According to r²SCAN, Rh2O3(II)-type indium oxide has a formation energy per atom of -1.81 eV/atom. Experimentally, In2O3 (C-M2O3 type, Ia-3) has a formation enthalpy of -926 kJ/mol, or -1.92 eV/atom (298 K).

According to r²SCAN, melanothallite (Cu2OCl2) has a formation energy per atom of -0.76 eV/atom. In the lab, it shows a formation enthalpy of -384.65 kJ/mol (298 K).

At the r²SCAN level, MgHf2ON2 (P4/nmm, #129) shows a formation energy per atom of -2.17 eV/atom.

At the r²SCAN level, Nb2MoCN2 (Amm2) shows a formation energy per atom of -0.91 eV/atom.

At the r²SCAN level, Ca5In2Te6 (R-3m, #166) shows a formation energy per atom of -1.53 eV/atom.

At the r²SCAN level, TaReO6 (Cmme, #67) shows a formation energy per atom of -2.21 eV/atom.

According to r²SCAN, Pd5AuGe (P4/mmm, #123) has a formation energy per atom of -0.28 eV/atom.

According to r2SCAN+rVV10, Rb2PdPtS3 (Fmmm, #69) has a formation energy per atom of -0.91 eV/atom.

According to r²SCAN, CsBa2Au3 (Cmcm, #63) has a formation energy per atom of -0.65 eV/atom.

At the r²SCAN level, BeIn2O4 (Pnma, #62) shows a formation energy per atom of -2.12 eV/atom.

According to HSE, CuGa2O2(PO4) (C2/c) has a formation energy per atom of -1.90 eV/atom.

At the r²SCAN level, Os2Al2Si (I4/mmm, #139) shows a formation energy per atom of -0.46 eV/atom.

According to r2SCAN+U, Gd7Cu16ZnO32 (P1) has a formation energy per atom of -1.73 eV/atom.

At the r2SCAN+rVV10 level, CsFeTe2 (I4/mcm, #140) shows a formation energy per atom of -0.58 eV/atom.

At the GGA-PBEsol level, hafnium(IV) nitride (Imma, #74) shows a formation energy per atom of -1.70 eV/atom.

At the r2SCAN+rVV10 level, Li4Al4AsSe6Br (F-43m, #216) shows a formation energy per atom of -1.22 eV/atom.

At the r²SCAN level, Tm2Re3Si4 (P21/c, #14) shows a formation energy per atom of -0.64 eV/atom.

According to r²SCAN, ZnPt2Ru3O12 (Cmmm, #65) has a formation energy per atom of -1.00 eV/atom.

According to r²SCAN, Li3Ge (Fm-3m, #225) has a formation energy per atom of -0.35 eV/atom.

According to HSE, PbCu12Zn5Ge6Se24 (C2, #5) has a formation energy per atom of -0.46 eV/atom.

At the r2SCANh level, Ge23RuN32 (P-43m, #215) shows a formation energy per atom of -0.01 eV/atom.

According to r²SCAN, CoRh2 (Immm, #71) has a formation energy per atom of 0.06 eV/atom.

According to r2SCAN+rVV10, Sr2LaAl3Sn2O12 (I41/acd) has a formation energy per atom of -3.03 eV/atom.

At the r²SCAN level, Pt4Cu5 (I4/mmm) shows a formation energy per atom of -0.10 eV/atom.

According to r²SCAN, ZrTa2PbC2 (P-3m1, #164) has a formation energy per atom of -0.62 eV/atom.

At the r2SCAN+rVV10 level, K2Zn7Sn2As8 (P-4m2, #115) shows a formation energy per atom of -0.32 eV/atom.

At the r²SCAN level, BiB7O12 (P1) shows a formation energy per atom of -2.38 eV/atom.

According to HSE, HgZn6O7 (P63) has a formation energy per atom of -1.33 eV/atom.

According to HSEsol, Zn16PbGe15Sb32 (P-4) has a formation energy per atom of -0.04 eV/atom.

According to r²SCAN, Ba2IrNbO6 (Fm-3m, #225) has a formation energy per atom of -2.62 eV/atom.

According to r2SCANh, germanium arsenide (C2/c, #15) has a formation energy per atom of -0.04 eV/atom.

At the r²SCAN level, Mg2Ti3Pt23 (P2/m, #10) shows a formation energy per atom of -0.53 eV/atom.